Sc2Co3Al in No. 166 by PET-OMat-S (machine-learned potential) => cell volume per atom 14 Å^3/atom
ordered CdSe0.125Te0.875 in No. 42, neutral Se-on-Te antisite (Se_Te) (site 1 of 3), calculated in a cell of 32 atoms by DFT-r2SCAN => average outward breathing displacement of the defect's nearest neighbours -0.136 Å, maximum host-atom displacement Δr_max 0.148 Å
Zr4CuAs in No. 124, substitutional Au impurity at the Cu site (Au_Cu), substitution level 1/4 by DFT-r2SCAN => substitution energy -1.0 eV
KRhSeS in C2/m by DD-PBE0 => calculated electronic band gap 1.6 eV